DFT results

With GGA-PBEsol, we obtain for Sc2GaIn3N6 (Cm, monoclinic) (under biaxial strain of -2% in the (100) plane) (remark: doubtful) a hole mass (harmonic mean over directions) of 0.476 m_e.